DFT results

Compound & Space group & System & Method & Remark & Result \\
\hline
a shorted capacitor of tetragonal (P4mm) PbTiO3 (001) between SrO-ended SrRuO3(001) electrodes & - & 17 cation planes thick, ending in TiO2, cubic perovskite SrRuO3 strained to fit the film, abrupt single-domain model, with Sn in place of all the outermost cations at its top interface, polarized away from the top interface & r2SCAN+rVV10 & not checked against measurements; sensitive to spin; carriers spilled into the film in r2SCAN+rVV10, so barriers and fields reflect a pinned band edge, not the interface; sensitive to spin in the reference capacitor; carriers spilled into the film in r2SCAN+rVV10, so barriers and fields reflect a pinned band edge, not the interface in the reference capacitor & shift of the top interface's electron barrier from the stoichiometric interface's -0.20 eV \\
F-precovered Ir(111) (7.8 F per nm²) with adsorbed NH2NH & - & surface cell area 1.03 nm² & optB88-vdW//rev-vdW-DF2 & the same calculation in rev-vdW-DF2 missed its lab check on clean surfaces & formation energy (against NH3(g) and H2(g)) -0.83 eV; change in adsorption energy from the clean surface (positive if weaker) -1.24 eV \\
2H-WS2 & P63/mmc & K on W's site, in the growth that favours it most, with chemical potentials relative to the elements of -2.6 eV for K and -2.74 eV for W & r2SCAN+rVV10 with HSE06 band edges & not converged with the cell's size; a lower state may be missing; not checked against measurements & formation energy with Fermi level at valence band top (charge -2) 8.11 eV \\
nickel monosilicide (NiSi) & Pnma & freestanding 0.84 nm thick membrane with (001) surface orientation, made, 12-atomic-layer slab, both surfaces Si-terminated, unrelaxed spacing of 0.59 Å to the subsurface Ni layer, ordered Cl adlayer (5.9 atoms/nm²) on the top surface, T = 300 K, transport along [010] & PBEsol on rescaled r2SCAN geometries & not checked against measurements & ballistic conductance per width 6.00 G₀/nm; ballistic conductance per cross-sectional area 0.557 ×10¹⁵ S/m²; ratio to the bulk's ballistic conductance per area 0.965; ratio to the bulk's conductivity (at the same constant relaxation time) 0.798 \\